First-principles data

- Zn5Sr [No. 62], r2SCAN-relaxed structure, b < c < a: LAK + Boltzmann transport with a constant mean free path (remark: not checked against measurements) transverse orbital magnetoresistance ratio averaged over three axes for field times mean free path of 100 T nm 5.6 %, transverse orbital magnetoresistance ratio averaged over three axes for field times mean free path of 1000 T nm 94 %, orbital Δρ/ρ (B ∥ I, three-axis average, Bℓ = 100 T nm) 3.1 %, orbital Δρ/ρ (B ∥ I, three-axis average, Bℓ = 1000 T nm) 38 %
- Si(111), with one H on each top Si atom, etch step (*Si)Si(OH)3 + HCl(g) → *SiH + SiCl(OH)3(g) (HCl breaking the last Si-Si back bond), 1.15 nm² cell: transition-state theory on HSE06-D3(BJ)//r²SCAN+rVV10 with a CCSD(T) cluster correction (remark: r2SCAN+rVV10 missed its lab check on barriers) base-10 logarithm of the reaction rate in s⁻¹ per unoccupied site, starting from the gaseous reactant at 1 Torr and 25 °C -19.1, base-10 logarithm of the reaction rate in s⁻¹ per unoccupied site, starting from the gaseous reactant at 1 Torr and 250 °C -10.2, base-10 logarithm of the reaction rate in s⁻¹ per unoccupied site, starting from the gaseous reactant at 1 Torr and 600 °C -5.4, log10 of the rate constant in s⁻¹ for reaction from the adsorbed state at 25 °C -14.4, log10 of the rate constant in s⁻¹ for reaction from the adsorbed state at 250 °C -3.4, log10 of the rate constant in s⁻¹ for reaction from the adsorbed state at 600 °C 2.4
- bare W(110), (cyclopentadienyl)tris(dimethylamido)hafnium adsorbed on a full inhibitor layer of butanoic acid (bound by nPrCOOH → C4H7O* + O* + ½ H2; 4.0 per nm²), less one molecule per cell,, 1.48 nm² cell: rev-vdW-DF2//r²SCAN+rVV10 (remark: not checked against measurements) adsorption energy of the intact molecule, negative when bound -1.39 eV
- adsorbed C6H6 on Mo(110) with preadsorbed O at 8.0 atoms/nm², surface cell area 1.12 nm²: rev-vdW-DF2 (remark: this method missed its lab check on clean surfaces; the layer rearranges into a higher form than its reference, and a lower one may exist) adsorption energy E_ads (negative = bound) -1.78 eV, shift in adsorption energy vs. the clean surface (positive if weaker) 0.74 eV
- zinc-blende indium arsenide [No. 216], zinc dopant on an indium site (Zn_In), chemical potentials referenced to the elemental phases: r²SCAN+rVV10 with HSE06 band edges (remark: not checked against measurements) defect formation energy E^f for a mid-gap Fermi level 0.71 eV, energetically most favorable charge state, Fermi level halfway between VBM and CBM -1 e
- Rh2Ge [No. 62], r²SCAN meta-GGA geometry, axes labelled c, a, b from longest to shortest: LAK G/A (ballistic) across (001) 0.539 ×10¹⁵ S/m², G/A (ballistic) across (100) 0.466 ×10¹⁵ S/m², G/A (ballistic) across (010) 0.471 ×10¹⁵ S/m², G/A (ballistic) across (110) 0.476 ×10¹⁵ S/m², G/A (ballistic) across (101) 0.504 ×10¹⁵ S/m², G/A (ballistic) across (011) 0.507 ×10¹⁵ S/m²
- dissociative (e,2e) reaction of gas-phase CuH2 leading to neutral CuH and the H⁺ ion: B2GP-PLYP-D3(BJ)//ωB97X-D3(BJ) (remark: not checked against measurements) thermodynamic threshold (T = 0 K) 14.17 eV
- 3C-silicon carbide [No. 216], titanium dopant on a carbon site (Ti_C), charge state +2, off-site Ti (interstitial–vacancy-like), free-carrier scattering neglected, defect concentration 1×10²⁰ cm⁻³: r²SCAN + T-matrix and Boltzmann transport (remark: this method missed its lab check on dopants that give free carriers; the defect's scattering is probably a little low; may not be converged in the phonon mesh) LTC at room temperature with the defect modelled solely by changes in interatomic force constants 212 W/m·K
- α-cristobalite SiO2(101) with 4.9 single silanols per nm², etch step (*O)2SiF2 + HCl(g) + NH3(g) → (*O)SiClF2 + *OH + NH3(g) (HCl breaking the Si-O back bond, with NH3 as the proton's relay; once the site has reacted with 1 HF), 1.63 nm² cell: r²SCAN+rVV10 vacuum-referenced highest occupied eigenvalue of the slab prior to the step -8.20 eV, slab LUMO energy vs. vacuum before the reaction step -1.59 eV, highest occupied orbital energy ε_HOMO of the slab relative to E_vac (post-step, any volatile product removed) -7.92 eV, lowest unoccupied energy level of the slab relative to vacuum after the reaction step and removal of any gaseous product -1.46 eV
- Al3V [I4/mmm], V vacancy, D022 structure: DFT-r2SCAN (remark: this method missed its lab check on diffusion in compounds; uses lower magnetic states in which it wasn't relaxed) basal-plane migration energy 3.77 eV, basal-plane diffusion activation energy Q, E_f + Em, stoichiometric composition at 300 °C 5.13 eV
- amorphous HfO2 with 6.7 OH per 100 Å² of surface, reaction [C6H6N]* + Hf(MeCp)2Me2 → Me* + [C6H6N]Hf(MeCp)2Me (Hf(MeCp)2Me2 = dimethylbis(methylcyclopentadienyl)hafnium) at a full inhibitor layer of aniline (bound by aniline + OH* → C6H6N* + H2O; 4.2 per nm²), 1.19 nm² supercell, gas pressure 10 Pa: transition-state theory on r²SCAN+rVV10 (remark: not checked against measurements; one patch of a glass that a learned potential made; with estimated vibrations) −kB d ln k_des/d(1/T) of the gaseous product at 250 °C 1.10 eV, log10 of the prefactor of desorption of the gaseous product in s⁻¹ at 250 °C 19.9, log10(k_des/s⁻¹) of the gaseous product at 250 °C 9.3
- the reaction 5 NbF5(g) + 37/4 SiHCl3(g) + 37/4 H2(g) → Nb5Si3(s) + 25/4 SiF4(g) + 111/4 HCl(g): rev-vdW-DF2 (remark: this method missed its lab check, putting depositions too far uphill) reaction energy from total electronic energies 7.75 eV, free energy of reaction, ΔGr, at 200 °C and a partial pressure of 1 bar for each gas 1.75 eV, free energy of reaction, ΔGr, at 300 °C and a partial pressure of 1 bar for each gas 0.50 eV, free energy of reaction, ΔGr, at 400 °C and a partial pressure of 1 bar for each gas -0.74 eV
- the gas-phase dissociation TaCl4(OH)⁻ → TaCl3(OH)⁻ + Cl: ωB97M-V//ωB97X-D3(BJ) (remark: not checked against measurements; far from the other functionals; spin-contaminated) reaction energy for dissociation at 0 K 4.53 eV
- amorphous phase of Ir65B35, liquid-quenched: r²SCAN on PBEsol geometries (remark: a learned potential made the glass) D(EF) 0.59 states/(eV atom)
- cubic diamond (carbon), nitrogen–silicon defect pair (N_C–Si_C), lowest-energy configuration for each charge state: DFT-r2SCAN defect relaxation volume in charge state -1 at EF = E_VBM 10.7 Å3, Ω_rel for q = -1 with EF at the conduction-band minimum 9.9 Å3, lowest (most negative or least positive) strain derivative of the formation energy among defect orientations, (001) biaxial tension, charge state -1, Fermi level at the valence band maximum -657 meV/%, maximum dE_f/dε over defect orientations for biaxial tensile strain in the (001) plane, q = -1, EF at the VBM -301 meV/%, rate of change of the formation energy with uniaxial-stress tensile strain along [110], q = -1, Fermi energy at the valence band edge, lowest value over orientations -453 meV/%, strain coefficient of the formation energy (tension positive) for uniaxial loading along [110] with free lateral relaxation, most positive over orientations, charge -1, Fermi level at EV -106 meV/%
- hydroxylated monoclinic ZrO2(-111), with 4.5 bridging OH per nm², pyridine adsorbed, 1.33 nm² cell: transition-state theory on r²SCAN+rVV10 (remark: not checked against measurements; includes a rearrangement of the surface) kB T² d ln k_des/dT for molecular desorption at 250 °C 1.12 eV, log₁₀ of the Arrhenius prefactor for desorption of the intact molecule, in s⁻¹, at 250 °C 17.0, log10[k_des,mol (s⁻¹)] at 150 °C 3.6, log10[k_des,mol (s⁻¹)] at 250 °C 6.2, log10[k_des,mol (s⁻¹)] at 350 °C 7.9, log10[k_des,mol (s⁻¹)] at 450 °C 9.1
- bare Ru(0001) slab, Cl atom (in Cl2Si; bonded to Si, and to Ru of the surface) of reacted SiHCl3 (split into Cl2Si (on Ru), H (on Ru) and Cl (on Ru)), areal coverage of 0.99 per square nanometer: r²SCAN ΔSCF on r²SCAN+rVV10 geometries (remark: its lab check passed, but had no case like this; other products may be lower) Cl 2p3/2 XPS peak position on a Fermi-referenced binding-energy scale calibrated with one measured line 198.78 eV
- fourth transition state in the aqueous cleavage of the Ge-N bond of Ge(OH)3-NH2 (a cluster model of the oxidised surface of a nitride of Ge) by F⁻, 3 further explicit waters, etchant at 1 mol/L, associative path; at this point: Ge-N breaks: ωB97M-V/SMD//B3LYP-D4 Ge-N Wiberg bond order (bond to the leaving group) 0.10, IAO atomic charge at the Ge centre 1.73 e, q_IAO(leaving N) -0.84 e
- dissociation of SiH3Cl* into SiH2Cl* and H* on the Si-terminated HfSi(210) surface (lattice parameters b < c < a): RPBE//rev-vdW-DF2 (remark: not checked against measurements) energy of reaction with all species adsorbed separately 0.05 eV
- hexagonal gallium nitride, aluminum–nitrogen defect pair (Al_Ga–N_i), charge 0, spin 1/2, about C1 symmetry, nucleus: Ga with 4 N at 1.91 to 1.95 Å, 2.49 Å from the atom with the most spin: DD-PBE0 on HSE06 geometries (remark: the isotropic part lacks core polarization) Fermi contact term for ⁶⁹Ga 176 MHz, axial hyperfine coupling constant b of ⁶⁹Ga (with A∥ = a + 2b) 20.1 MHz
- amorphous mixed oxide of indium, gallium and zinc in the atomic proportions 2:1:1, O atom (bonded to 2 In and 1 Ga; 2.65 Å from the defect) at an O vacancy holding two H (charge 0; as two H on metals; the missing O was bonded to 3 In and 1 Zn; nearest metals In at 2.0 Å, In at 2.2 Å, In at 2.3 Å, Zn at 3.1 Å and Ga at 3.6 Å): DFT-r2SCAN (remark: not checked against measurements; a learned potential made the glass; with the core hole its sign may differ) initial-state O 1s binding energy relative to the average for oxygen in the defect-free film -0.05 eV, initial-state oxygen 1s core-electron binding energy minus that of the same atom without the defect 0.13 eV
- reaction Rh(Me-amd)(CO)2* → Rh(CO)2* + Me-amd* on Si-terminated MnP-type RhSi(011) (axes b < a < c), Me-amd: N,N'-dimethylacetamidinate: optB88-vdW//rev-vdW-DF2 (remark: this method puts whole depositions too far uphill) energy of reaction with all species adsorbed separately -0.73 eV
- gaseous BH2OC(CH3)(CHC(CH3)(O)), 10 Pa in a N2 background of 100 Pa: unimolecular rate theory on PBE0-D3(BJ) (remark: the same calculation in ωB97M-V missed its lab check on main-group rates; faster routes may be missing) log10 of the upper-bound overall first-order rate of one-step unimolecular decomposition in s⁻¹ at 100 °C -16.0, log10 of the upper-bound overall first-order rate of one-step unimolecular decomposition in s⁻¹ at 200 °C -9.1, log10 of the upper-bound overall first-order rate of one-step unimolecular decomposition in s⁻¹ at 300 °C -4.6, log10 of the upper-bound overall first-order rate of one-step unimolecular decomposition in s⁻¹ at 400 °C -1.4, lower-limit temperature for total one-step unimolecular decomposition at 0.01 s⁻¹ 380 °C
- amorphous InGaZnO4 (cooled at 270 K/ps), O atom (bonded to 3 In and 1 Ga; to 2 In and 1 Ga without the defect; 3.63 Å from the defect) at an O vacancy holding one H (charge -1; as H on metal; the missing O was bonded to 2 In and 1 Ga; nearest metals Zn at 1.5 Å, In at 1.9 Å, Zn at 2.1 Å, Zn at 2.6 Å and Ga at 3.0 Å): DFT-r2SCAN (remark: not checked against measurements; a learned potential made the glass; metals trap two of the electrons, and in HSE06 such forms are almost never as stable as charge +1; includes a lasting rearrangement of the glass; without the cell's charged background, about 0.2 eV higher per unit of positive charge; with the core hole its sign may differ) initial-state O 1s binding energy relative to the average for oxygen in the defect-free film 0.31 eV, initial-state oxygen 1s core-electron binding energy minus that of the same atom without the defect 0.16 eV
- wurtzite-structure Al0.75Sc0.25N containing 8.33 at.% magnesium and 8.33 at.% hafnium relative to total cations, no applied stress, one SQS realization with cell contents Al28Sc12Hf4Mg4N48: DFT-PBEsol (remark: the same calculation in r2SCAN+rVV10 missed its lab check) electronic dielectric constant in the basal plane 5.49, ε∞ (E ∥ c) 5.87
- an isolated pair of neutral La and Ir atoms, lowest electronic state found, relative to the separate atoms: scalar-relativistic PBE0 (remark: not checked against measurements) E_int at R = 0.9 Å 522.1 eV, E_int at R = 1 Å 319.2 eV
- wurtzite ZnO with Li on 16.7% of the cation sites and B on 16.7% of the cation sites, stress-free, one quasi-random Zn32Li8B8O48 cell, single domain: DFT-r2SCAN (remark: not checked against measurements) piezoelectric coefficient e33 1.22 C/m², piezoelectric coefficient e31 -0.44 C/m², piezoelectric coefficient e15 -0.35 C/m², substrate-clamped piezoelectric coefficient (e31,f) -1.04 C/m²
- amorphous mixed oxide of indium, gallium and zinc in the atomic proportions 1:4:1, O atom (neighbours Ga at 1.83 Å (which has 3 O), Ga at 1.86 Å (4 O), Zn at 1.99 Å (4 O); 2.99 Å from the defect) at an O vacancy (charge +1; the missing O was bonded to 3 Ga; nearest metals Ga at 1.8 Å, Ga at 2.4 Å, Ga at 2.8 Å, Ga at 2.9 Å and Ga at 3.1 Å): LAK on r²SCAN geometries (remark: a learned potential made the glass; this form is never the stable one in HSE06) integrated s spin density within the atom's PAW sphere 0.006 electrons, p-projected spin density integrated over the atomic PAW sphere 0.059 electrons
- organosilicate glass (SiCOH) with two methyl groups to three Si (modelled as Si27C18O45H54), one N2 molecule, at one cell's bottleneck, centred 1.8 Å from the nearest atom of the undisturbed glass, closest contact N to H 2.45 Å: rev-vdW-DF2 on r²SCAN+rVV10 geometries (remark: not checked against measurements; the glass is a bond-switching model; the gas only turns or shifts at the saddle; the top is approximate, as no saddle converged) gas permeation barrier, taken as the maximum insertion energy along the easiest path through the glass with respect to the free gas 0.25 eV, activation energy for diffusion, from the most stable site to the top of the easiest path through the glass 0.46 eV
- gas-phase reaction WO3 → WO2 + O: ωB97M(2)//PBE0-D3(BJ) (remark: not checked against measurements) bond dissociation enthalpy (BDE) at 298 K 594.5 kJ/mol
- β-Si3N4 [P63/m], vacancy of N next to a vacancy of Si, on the N site with 3 Si neighbours at a mean 1.73 Å, net spin 2 μB at charge +1 and 1 μB at charge 0: DFT-r2SCAN total mass-weighted distortion ΔQ (+1/0) 1.36 amu^½ Å, maximum atomic displacement between charge states +1 and 0 0.25 Å
- gaseous ZrCp, name: (cyclopentadienyl)zirconium: binary-encounter-Bethe (BEB) theory on Hartree-Fock orbitals with an ωB97M-V threshold (remark: not checked against measurements; Hartree-Fock's electronic state may differ from DFT's; a ground state's spin is unsure) rate coefficient for ionization by electron impact (Maxwell–Boltzmann distribution, k_BT_e = 2 eV) 4.5e-15 m³/s, rate coefficient for ionization by electron impact (Maxwell–Boltzmann distribution, k_BT_e = 3 eV) 1.6e-14 m³/s, rate coefficient for ionization by electron impact (Maxwell–Boltzmann distribution, k_BT_e = 5 eV) 5.6e-14 m³/s, rate coefficient for ionization by electron impact (Maxwell–Boltzmann distribution, k_BT_e = 10 eV) 1.8e-13 m³/s